BiTe2 [C2/m] / r2SCAN (remark: doubtful: the gap is so narrow that the bands may be crossed or inverted) / calculated smallest direct gap 0.466 eV
Cd3SeTe2 [I-4m2], with the lattice vectors of Hg3SeTe2 / HSE06 / calculated smallest direct gap 1.399 eV
Cs2SCl2Br4 [I4/mmm], with the lattice vectors of Cs2SeCl2Br4 / r2SCAN / calculated smallest direct gap 2.142 eV
Ca3Al3Sn2NbO14 [P321] / TASK / calculated smallest direct gap 4.671 eV